First-principles data

Task: estimate the PBEsol + Landauer transport result for the Sc-decorated Σ5(001) twist GB in fcc-Cu (on Cu sites, solute coverage 3.13 atoms/nm²) (remark: the same calculation in r2SCAN missed its lab check on pure metals' clean boundaries; may not be converged).
Answer: specific resistance added to the clean boundary's 0.228 fΩ m², specific resistance 0.388 fΩ m², mean electron reflection probability 30.1 % and Landauer conductance per area 0.7757 ×10¹⁵ S/m²